* gaseous RuOCl2⁻, doublet, anion of: dichlorooxoruthenium: ωB97X-D3(BJ) zero-point energy 0.132 eV
* MoNTa [P4/nmm]: r2SCAN (remark: not checked against measurements; the lattice has imaginary phonons at 295 K in one or more functionals) share of the Fermi surface area (open sheets) 94 %, share of the Fermi surface area (closed electron pockets) 6 %
* lone rhodium adatom at an A step on Rh(111) whose edge has germanium in every second site: transition-state theory on r2SCAN+rVV10 with PBEsol's prefactor (remark: this method missed its lab check on barriers; the adatom is metastable, as it's lower once it enters or rearranges the surface; the slab's magnetism may be an artefact; the added element's arrangement is assumed; the prefactor is assumed, and may be tenfold off; only a scale, as the barrier is under 3 kT) rate per path of descending the step by exchange (25 °C) 2.2e+11 s⁻¹, rate per path of descending the step by exchange (100 °C) 3.3e+11 s⁻¹, rate per path of descending the step by exchange (250 °C) 5.5e+11 s⁻¹, rate per path of descending the step by exchange (400 °C) 7.2e+11 s⁻¹
* hexagonal wurtzite AlN containing yttrium on 25% of cation sites, arranged as whole columns along [0001], zero stress, Al36Y12N48 supercell, homogeneous polarization switching via the layered hexagonal phase: r2SCAN+rVV10 volume per cation site (at the transition state) 23.22 Å³, c/a ratio (at the transition state) 1.322, theoretical band gap (at the transition state) 1.77 eV
* clean GaN(11-20), reaction SiH4(g) → SiH3* + H* (dissociative adsorption; SiH3 goes to the N atom and H to the Ga atom) at two bonded surface atoms (bare Ga and bare N), 1.14 nm² cell: ωB97M-V//r2SCAN+rVV10 (remark: not checked against measurements) adsorption energy before reaction (negative if bound) -0.56 eV, reaction energy (from the separated reactants to the product) -1.96 eV
* Ge-substituted rutile TiO2 (2 Ge_Ti per 8-f.u. cell), one stress-free SQS cell, Cm symmetry, axes of ideal rutile with a ≤ b, monodomain, T = 0 K, fixed strain: r2SCAN+rVV10 with PBEsol's Born charges and ε∞ (remark: this method missed its lab check; a very soft mode makes the permittivity uncertain along one axis; functionals disagree on whether it's polar; undoped rutile TiO2 comes out much too soft) mean static permittivity 211, static permittivity along a 283, static permittivity along b 283, static permittivity along c 68.4
* Ta self-diffusion in bulk bcc Ta: PBEsol (remark: the same calculation in r2SCAN missed its lab check) activation energy including any defect formation 3.84 eV
* e + TeHCl → H + TeCl+ + 2e (dissociative ionization, gas phase): PBE0-D3(BJ)//ωB97X-D3(BJ) (remark: not checked against measurements) thermochemical threshold energy at 0 K 11.33 eV